DFT results

HSE12s gives a (10-10)-oriented slab of BaCu2Al (roughly 7 angstroms thick, using the ordered phase's crystallographic axes, outermost copper atoms replaced by silver) a workfunction of 3.08 eV. HSE12s gives the (001) SmScSi surface (space group #139) (7.8-Å-thick slab) a workfunction of 2.26 eV. HSE06 gives the (110) Sc2RhZn surface (space group #225) (4.6-Å-thick slab) a workfunction of 3.37 eV. HISS gives the (100) surface of Sc5In2Al (space group I4/mmm) (4.5 Å film) a workfunction of 3.23 eV. HSE06 gives the (100) Au2SnBi surface (space group #59) (8.8-Å-thick slab) a workfunction of 4.32 eV. r2SCAN gives the (010) PtSn2 surface (space group #14) (9.9-Å-thick slab) a workfunction of 4.28 eV. HSE06 gives the (100) surface of TiMo6 (space group Fmmm) (6.3 Å film) a workfunction of 3.66 eV. r2SCAN+SOC gives the (100) SrMgAg5 surface (space group #119) (3.6-Å-thick slab) a workfunction of 4.16 eV. HSE06 gives a (101)-oriented slab of TaRu5Si4 (roughly 9 angstroms thick, using the ordered phase's crystallographic axes, outermost ruthenium atoms replaced by molybdenum) a workfunction of 4.51 eV. PBEsol predicts that the (110) NiAu surface (space group #129) (8.0-Å-thick slab) has a workfunction of 5.19 eV. PBEsol gives the (110) surface of Co2Cu5 (space group I4/mmm) (8.8 Å film) a workfunction of 4.72 eV. MVS predicts that the (110) ThNiSi surface (space group #109) (7.1-Å-thick slab) has a workfunction of 3.53 eV. r2SCAN gives the (100) Ti2Pt2In surface (space group #127) (11.0-Å-thick slab) a workfunction of 4.10 eV. PBEsol predicts that the (010) HfTiGe4 surface (space group #38) (3.7-Å-thick slab) has a workfunction of 4.38 eV. r2SCAN+D3(BJ) gives the (100) LaIr2GaGe surface (space group #129) (8.4-Å-thick slab) a workfunction of 3.83 eV. r2SCAN+rVV10 gives the (010) MgPd3P surface (space group #11) (5.9-Å-thick slab) a workfunction of 4.31 eV. PBEsol predicts that the (010) PtSeTe surface (space group #11) (5.9-Å-thick slab) has a workfunction of 5.14 eV. PBEsol predicts that the (11-20) TiNb3C2As2 surface (space group #156) (6.5-Å-thick slab) has a workfunction of 4.15 eV. r2SCAN predicts that the (11-20) Y2TeSe surface (space group #194) (6.1-Å-thick slab) has a workfunction of 2.77 eV. PBEsol predicts that the (100) surface of RhNi4 (space group I4/m) (8.4 Å film) has a workfunction of 4.87 eV. WC gives the (101) Ba2La4Sb3O2 surface (space group #139) (14.5-Å-thick slab) a workfunction of 1.43 eV. r2SCAN gives a (10-10)-oriented slab of CaMgAu2 (roughly 9 angstroms thick, using the ordered phase's crystallographic axes, outermost gold atoms replaced by copper) a workfunction of 3.11 eV. LDA predicts that the (010) Rh6NiAl5 surface (space group #65) (18.8-Å-thick slab) has a workfunction of 4.96 eV. r2SCAN predicts that the (101) Ti3Sb surface (space group #140) (4.6-Å-thick slab) has a workfunction of 3.71 eV.